| compound | space group | functional | result |
|---|---|---|---|
| V2Te3 | R-3c | DFT (r2SCAN) | mean V Bader volume 12.1 Å³; mean Te Bader volume 33.9 Å³ |
| La8Mg2Al | C2/m | DFT (r2SCAN) | interband ε_2 at 0.5 eV 93; interband ε_2 at 0.75 eV 61; interband ε_2 at 1 eV 46; interband ε_2 at 1.25 eV 38; interband ε_2 at 1.5 eV 33; interband ε_2 at 2 eV 23 |